bare amorphous InGaZnO4, surface Zn atom (bonded to H and 3 O; 0.9 Å below the adsorbate-free surface's top heavy atom) beside intact adsorbed SiHCl3, coverage 0.86 per nm² by r2SCAN ΔSCF on r2SCAN+rVV10 geometries (remark: its lab check passed, but had no case like this; one small patch, and a learned potential made the glass; partly dissociated, with a bond stretched by over 18%; its calibration, in a metal, may not carry over; at best metastable, as a reacted form is lower) => Zn 2p3/2 XPS peak position on a binding-energy scale zeroed at the adsorbate-free surface's vacuum level and calibrated with one measured line 1028.45 eV
bare wurtzite ZnO(10-10), surface Zn atom (bonded to 3 O, and to O of the adsorbate; 0.1 Å above the adsorbate-free surface's top heavy atom; one of 2 alike) beside the adsorbed product of the step MoO2Cl* → MoO2* + Cl* (earlier: MoO2Cl2 dissociates at its bond to Cl), coverage 0.75 per nm² by HSE06 ΔSCF on r2SCAN+rVV10 geometries (remark: its lab check passed, but had no case like this; its calibration, in a metal, may not carry over; the product may have lower forms) => Zn 2p3/2 XPS peak position on a binding-energy scale zeroed at the adsorbate-free surface's vacuum level and calibrated with one measured line 1026.07 eV